Calculated properties

Crystal; Space group; System; Method; Remark; Result
Ir_6 on single-layer WS2; -; lowest form found, unreacted with the surface; PBEsol; the same calculation in r2SCAN+rVV10 missed its lab check; "binding energy per atom against isolated adatoms (positive if bound) 1.77 eV; energy to detach one atom as an isolated adatom 2.49 eV; energy per atom relative to the bulk metal 2.87 eV; binding energy per atom against free atoms (positive if bound) 5.50 eV; energy to split into adsorbed clusters of 3 and 3 atoms 4.10 eV"
β-Si3N4(0001) with 6.0 NH2 and 6.0 NH per nm²; -; reaction N-H* + GaMe3 → N-GaMe2* + CH4 (first ligand exchange), 1.50 nm² cell; transition-state theory on HSE06-D3(BJ)//r2SCAN+rVV10; r2SCAN+rVV10 missed its lab check on barriers; log10 of the rate constant of crossing the barrier in s⁻¹ (from the adsorbed state, 400 °C) 2.9
O vacancy with added F near the interface of SiO2 on the polar faces of 4H-SiC; -; 0.9 Å into the amorphous SiO2 from interface 1, the Si face, (0001), of 4H-SiC against SiO2; r2SCAN; "one site in one model; not checked against measurements"; "binding energy (positive if bound) relative to a free F atom (charge +1 before and after) 7.04 eV; binding energy (positive if bound) relative to a free F atom (charge 0 before and after) 4.14 eV; binding energy (positive if bound) relative to a free F atom (Fermi level at the VBM of 4H-SiC) 6.47 eV; binding energy (positive if bound) relative to a free F atom (Fermi level at mid-gap of 4H-SiC) 5.17 eV"
non-crystalline In-Zn oxide of metal composition In:Zn = 2:1; -; "O atom (bonded to 2 In and 2 Zn; 2.79 Å from the defect) at an O vacancy holding two H (charge +2; as one H on metal and a hydroxyl; the missing O was bonded to 2 In and 2 Zn; nearest metals In at 2.0 Å, Zn at 2.1 Å, In at 2.7 Å, Zn at 3.3 Å and Zn at 3.4 Å)"; LAK on r2SCAN geometries; "such values missed their lab check; a learned potential made the glass"; quadrupole coupling C_Q of ¹⁷O -1.89 MHz
amorphous In-Ga-Zn oxide (In:Ga:Zn = 4:2:3); -; "O atom (neighbours Zn at 2.00 Å (which has 5 O), In at 2.10 Å (4 O), In at 2.30 Å (5 O), In at 2.31 Å (5 O); 2.6 Å from the defect) at an O vacancy (charge 0; the missing O was bonded to 1 In, 1 Ga and 1 Zn; nearest metals Ga at 1.6 Å, Zn at 1.7 Å, In at 2.3 Å, In at 3.0 Å and Zn at 3.1 Å)"; r2SCAN with half a core hole; "such values missed their lab check; a learned potential made the glass"; "shift of the onset of the O K-edge absorption (relative to the same atom without the defect) -0.73 eV; shift of the centroid of the O K-edge absorption (relative to the same atom without the defect) -0.25 eV"
one Mn atom on a free-standing octahedral (1T) HfS2 monolayer missing one S atom from its upper face; -; -; HSE06+rVV10 on r2SCAN+rVV10 geometries; the same calculation in r2SCAN+rVV10 missed its lab check; "binding energy (at its deepest site, against the free atom, positive if bound) 2.13 eV; energy relative to the free atom (at the transition state for passing through) 0.02 eV; energy relative to an adatom on the pristine sheet (at its deepest site) -0.29 eV; energy relative to an adatom on the pristine sheet (at the transition state for passing through) 1.86 eV"
gas-phase ion-pair dissociation e⁻ + TeO2F → TeOF⁺ + O⁻ + e⁻; -; -; CCSD(T)//ωB97X-D3(BJ); not checked against measurements; thermochemical threshold energy at 0 K 10.37 eV
non-crystalline Ga-Zn oxide of metal composition Ga:Zn = 1:2; -; Zn atom (bonded to 4 O at 1.89 to 2.14 Å), defect-free, quenched sample 1; r2SCAN; "such values missed their lab check; a learned potential made the glass"; "quadrupole coupling C_Q of ⁶⁷Zn 25.8 MHz; field-gradient asymmetry η 0.80"
Hf on Te's site in free-standing monolayer 2H-MoTe2; -; -; HSE06; such sites, shapes and spins missed their lab check; "net spin moment (charge -1) 1 μB; distance from the Hf atom to its nearest neighbour, Mo (charge -1) 2.70 Å; Bader charge of the Hf atom (charge -1) 1.38 e"
clean Co(0001); -; "surface Co atom (bonded to 9 Co, and to F of the adsorbate; 0.1 Å above the adsorbate-free surface's top heavy atom; one of 4 alike) beside reacted F2 (split into 2 × F (on Co)), coverage 1.19 per nm²"; PBEsol ΔSCF on r2SCAN+rVV10 geometries; "its lab check passed, but had no case like this; its calibration, in a metal, may not carry over; other products may be lower; about the mean of a spin-split line"; core-level Co 2p3/2 binding energy (from the Fermi level, calibrated to one measured line) 778.15 eV
4H-SiC; P63mc; Ge on Si's site next to interstitial H, 4H polytype, charge +1, on the Si site with 4 C at 1.89 to 1.90 Å, atom: Si with 4 C at 1.84 to 2.03 Å, 1.8 Å from the defect; r2SCAN ΔSCF; "such values missed their lab check; the frozen core may make Si's shifts 10 to 20% too large"; "core-level Si 2p binding-energy shift (relative to the same site in the perfect crystal) 0.95 eV; core-level Si 2p binding-energy shift (relative to the mean over Si's sites in the perfect crystal) 0.93 eV; initial-state part of the Si 2p shift (relative to the same site in the perfect crystal) 0.99 eV; final-state (screening) part of the Si 2p shift (relative to the same site in the perfect crystal) -0.04 eV"
the reaction cyclo[CH(Si)CHCHCHCH]* → (Cp)* + Si* on Si/Ti-terminated C54-TiSi2(131) (axes a < b < c); -; -; optB88-vdW//rev-vdW-DF2; not checked against measurements; reaction energy (each species adsorbed separately) -1.08 eV
zinc blende GaN with Y on 33.3% of the cation sites; -; stress-free, one quasi-random Ga32Y16N48 cell; r2SCAN+rVV10; -; "mean Bader charge of Ga 1.60 e; mean Bader charge of Y 1.96 e; mean Bader charge of N -1.72 e"
BN; F-43m; C on B's site, charge 0, spin 1/2, about C3v symmetry, nucleus: B with 4 N at 1.49 to 1.58 Å, 2.82 Å from the atom with the most spin, mean of 3 alike; HSE06; this charge is never the stable one; "quadrupole coupling eQVzz/h of ¹¹B -0.83 MHz; field-gradient asymmetry η 0.35; net spin on the atom (in its Voronoi cell) 0.003 electrons; net s spin on the atom (in its PAW sphere) -0.001 electrons; net p spin on the atom (in its PAW sphere) -0.002 electrons"
polar orthorhombic (Pca21) ZrO2 with Er on 6.25% of the cation sites and compensating vacancies on 1.56% of the O sites; -; (001) film at 0% biaxial strain, one quasi-random Zr30Er2O63 cell; HSE06 on r2SCAN+rVV10 geometries; "not checked against measurements; 4f levels left out"; calculated band gap (counting any defect levels) 4.83 eV
gas-phase reaction Co(CO)2(NO)(PMe3) → Co(CO)(NO)(PMe3) + CO; -; -; r2SCAN-D4//PBE0-D3(BJ); "this method missed its lab check; the functionals disagree widely; the program warned about an electronic state"; bond dissociation enthalpy at 298 K 212.9 kJ/mol
decomposition of surface-bound CHOH to surface-bound COH and hydrogen adatom on Rh(111); -; -; rev-vdW-DF2; this method missed its lab check; activation barrier from the adsorbed reactant 0.03 eV
bare Cu(111); -; C atom (bonded to 2 O and C) of intact adsorbed acetic acid, coverage 1.14 per nm²; PBEsol ΔSCF on r2SCAN+rVV10 geometries; -; core-level C 1s binding energy (from the Fermi level, calibrated to one measured line) 287.75 eV
tetragonal polymorph of Hf0.5Zr0.5O2 (P42/nmc) with germanium replacing 3.12% of the host cations; -; stress-free, one quasi-random Zr16Hf15GeO64 cell; r2SCAN+rVV10; -; "density 8.180 g/cm³; effective polar phonon frequency 196 cm-1"
rutile SnO2; P42/mnm; interstitial Mo; r2SCAN; -; "distance from the Mo atom to its nearest neighbour, O (charge +3) 2.03 Å; distance from the Mo atom to its nearest neighbour, O (charge +2) 2.03 Å"
bare RuAl(110); -; "O atom (in C5MoO5; bonded to C and Mo) of reacted Mo(CO)6 (split into C5MoO5 (on Al and Ru) and CO (on Al and Ru)), coverage 1.00 per nm²"; PBEsol ΔSCF on r2SCAN+rVV10 geometries; "not checked against measurements; other products may be lower"; core-level O 1s binding-energy shift (relative to O bonded to C in gaseous hexacarbonylmolybdenum, after adding the adsorbate-free surface's work function) -3.85 eV
Ru; #194; migration of the carbon interstitial, at the highest saddle for diffusion in three dimensions, C next to 4 Ru; r2SCAN; rough, from a coarse k-mesh; relaxation volume 10.3 Å³
clean W(110); -; ordered monolayer of the thiol C8H18S (R-SH → RS* + ½ H2, R = octyl); BEEF-vdW on rev-vdW-DF2 geometries; "not checked against measurements; a small difference, which magnifies errors"; "reaction energy per added molecule (on going from 3.54 to 4.04 per nm², negative if favourable) -2.4 eV; reaction energy per added molecule (on going from 4.04 to 4.72 per nm², negative if favourable) -2.2 eV"
zinc-blende SiGe; #216; interstitial hydrogen atom (H_{i}), an ordered alloy, charge -1, C3v symmetry, local vibrational mode: the highest of 3, mainly a stretch of Si-H; r2SCAN; rough, as the stretch pulls hard on its neighbours; "isotope shift of the harmonic wavenumber (D in place of the defect's H) -409.2 cm-1; harmonic H/D wavenumber ratio (D in place of the defect's H) 1.399"
Ir; Fm-3m; open step along [11-2] on the (111) surface, unreconstructed, one layer high, from the vicinal (465) surface with terraces 13.6 Å wide; LDA on rescaled PBEsol geometries; the same calculation in r2SCAN+rVV10 missed its lab check; "step formation energy per period 1460 meV; step formation energy per length 311.6 meV/Å"
5-layer stack of WSe2 in AbA BcB CaC AcA CaC stacking; -; sites lettered from the bottom, anions in capitals; HSE06 on r2SCAN+rVV10 geometries; not checked against measurements; "valence band maximum relative to the vacuum above (at Γ) -5.256 eV; share of the valence band maximum on layer 1 from the bottom 3 %; share of the valence band maximum on layer 2 from the bottom 18 %; share of the valence band maximum on layer 3 from the bottom 39 %; share of the valence band maximum on layer 4 from the bottom 33 %; share of the valence band maximum on layer 5 from the bottom 8 %"
SiI3OH adsorbed on Si-terminated Mo5Si3(110); -; -; rev-vdW-DF2; this method missed its lab check on binding energies; "harmonic free energy of adsorption at 10 Pa (200 °C) 0.41 eV; harmonic free energy of adsorption at 10 Pa (300 °C) 0.70 eV; harmonic free energy of adsorption at 10 Pa (400 °C) 0.99 eV"
a-InGaZnO4 (low density, 5.24 g/cc); -; "10 O atoms (those within 4 Å of the defect) at an O vacancy holding one H (charge +1; as H on metal; the missing O was bonded to 1 In and 2 Zn; nearest metals In at 1.9 Å, Zn at 2.2 Å, Zn at 2.3 Å, Zn at 3.3 Å and In at 4.1 Å)"; r2SCAN; "not checked against measurements; a learned potential made the glass; includes a lasting rearrangement of the glass; without the cell's charged background, about 0.2 eV higher per unit of positive charge"; mean initial-state O 1s binding-energy shift (relative to the same atoms without the defect) 0.16 eV
gaseous pyrazine⁺; -; doublet, cation of: pyrazine; ωB97X-D3(BJ); -; zero-point energy 2.028 eV
isolated neutral H–Cs diatomic system; -; lowest electronic state found, relative to the separate atoms; scalar-relativistic r2SCAN; not checked against measurements; "interaction energy (0.6 Å apart) 91.31 eV; interaction energy (0.7 Å apart) 58.29 eV; interaction energy (0.8 Å apart) 37.82 eV; interaction energy (0.9 Å apart) 24.89 eV; interaction energy (1 Å apart) 16.68 eV; interaction energy (1.1 Å apart) 11.44 eV"
Au; Fm-3m; interstitial H; RPBE + defect scattering theory; -; residual resistivity in the dilute limit 1.29 μΩ cm per at.%
CaAl4; #139; r2SCAN structure; LAK + Boltzmann transport with a constant mean free path; "the same calculation in r2SCAN missed its lab check; the mean Hall coefficient's sign depends on the scattering that is assumed; so anisotropic that a polycrystal's value can lie far from the mean"; "ordinary weak-field Hall coefficient at 295 K (negative if electron-like) (field along a) -3.76 ×10⁻¹⁰ m³/C; ordinary weak-field Hall coefficient at 295 K (negative if electron-like) (field along c) -1.12 ×10⁻¹⁰ m³/C; ordinary weak-field Hall coefficient at 295 K (negative if electron-like) (averaged over directions) -2.88 ×10⁻¹⁰ m³/C"